Calculated properties

formula & case & functional & remark & biaxial strain of the α-In2Se3-type Ga2S3 layer [%] & magnitude of the electrostatic potential step across a lone α-In2Se3-type Ga2S3 layer on this lattice [V] & biaxial strain of the H-WTe2 layer [%] \\
\hline
polar α-In2Se3-type monolayer Ga2S3 carrying a H-WTe2 monolayer on top & 1×1 on 1×1 cells, the polar layer strained to fit & r2SCAN+rVV10 & not checked against measurements & -1.45 & 1.638 & 0.00 \\